crystal & system & method & remark & result \\
\hline
B_Mo defect 4.4 Å below the Mo(110) surface & - & rev-vdW-DF2 & - & B height above the topmost atoms of the clean surface -4.86 Å; B displacement from the ideal lattice site 0.62 Å; closest boron–molybdenum contact distance 2.37 Å; B Bader charge -0.66 e; Δr$_{max}$ (host atoms) 0.09 Å \\
gaseous GaH2(OMe2) & name: (dimethyl ether)dihydridogallium & ωB97M-V//ωB97X-D3(BJ) & not checked against measurements & adiabatic ionization energy (AIE) 5.43 eV \\